DFT results

o-HfO2 (space group Pca2_1, No. 29), oxygen-site nitrogen paired with oxygen-site fluorine (N_O–F_O), charge -1, spin 1/2, on the O site with 3 Hf at a mean 2.10 Å and the O site with 4 Hf at a mean 2.18 Å, about C1 symmetry, nucleus: Hf with 7 O at 2.06 to 2.20 Å, 3.3 Å from the atom with the most spin
functional: DD-PBE0 on HSE06 geometries
remark: hardly checked against measurements for such a metal; this charge is never the stable one; the electron may be partly the host's own; the orbital term is left out, and may be large; the isotropic part lacks core polarization
isotropic hyperfine coupling constant of ¹⁷⁷Hf: -9.85 MHz
¹⁷⁷Hf anisotropic hyperfine parameter b (A∥ = a + 2b): 2.31 MHz